Simulation summary

r2SCAN ΔSCF on r2SCAN+rVV10 geometries run on hydroxylated α-cristobalite SiO2(101) (single silanols, 4.9 OH/nm²), Si atom (in Cl3H2HfO3Si; bonded to 3 O, and to O of the surface) of the adsorbed product of the step Si-O-H* + HfCl4 → Si-O-HfCl3* + HCl (earlier: SiCl4 binds at O-H and loses Cl as HCl, then H2O replaces the grafted group's Cl with OH, releasing HCl (three times)), at a coverage of 0.61/nm² (remark: not checked against measurements; the product may have lower forms) finished: core-level Si 2p3/2 binding-energy shift (relative to Si bonded to 4 Cl in gaseous SiCl4) = -1.93 eV, initial-state part of the Si 2p3/2 shift (relative to Si bonded to 4 Cl in gaseous SiCl4) = -1.95 eV, final-state (screening) part of the Si 2p3/2 shift (relative to Si bonded to 4 Cl in gaseous SiCl4) = 0.02 eV
PBEsol ΔSCF on r2SCAN+rVV10 geometries run on am-Al2O3 with a surface OH concentration of 7.2 per nm², Si atom (bonded to H and 3 Cl, and to O of the surface) of intact adsorbed SiHCl3, at a coverage of 0.90/nm² (remark: not checked against measurements; one small patch, and a learned potential made the glass; the surface is metastable, as it has a lower form; at best metastable, as a reacted form is lower; a bond of the surface opens) finished: core-level Si 2p3/2 binding-energy shift (relative to Si bonded to H and 3 Cl in gaseous SiHCl3) = -1.55 eV